Calculated properties

[r2SCAN] a-InGaZnO₄ obtained at a quenching rate of 3 K ps⁻¹, In atom (bonded to 6 O; 2.61 Å from the defect) at interstitial H (charge +1; as a hydroxyl; nearest metals Zn at 2.3 Å, Ga at 2.4 Å, Zn at 2.4 Å, In at 2.6 Å and Zn at 2.7 Å) (remark: not checked against measurements; a learned potential made the glass; without the cell's charged background, about 0.2 eV higher per unit of positive charge; with the core hole its sign may differ): initial-state In 1s binding-energy shift (relative to its element's mean in the defect-free film) = -0.06 eV, initial-state In 1s binding-energy shift (relative to the same atom without the defect) = 0.18 eV